TlV(SO4)2 (P-3, No. 147) | r2SCAN+U | net moment: 0.17 μB per atom
K3LiV2Cl9 (C2/m, No. 12) | r2SCAN+U | net moment: 0.00 μB per atom
Na2CeBiS4 (P2/m, No. 10) | r2SCAN meta-GGA | net moment: 0.12 μB per atom
Gd3MoO7 (Pnma, No. 62) | r2SCAN+U | net moment: 0.73 μB per atom
EuBiO2F (P21/m) | r2SCAN meta-GGA | net moment: 1.33 μB per atom
Cr2SeS2 (Immm, No. 71) | r2SCAN meta-GGA | net moment: 0.00 μB per atom
La2ScAu2 (P4/mbm, No. 127) | r2SCAN meta-GGA | net moment: 0.03 μB per atom
Na2NpF8 (I4/mmm, No. 139) | r2SCAN+U | net moment: 0.09 μB per atom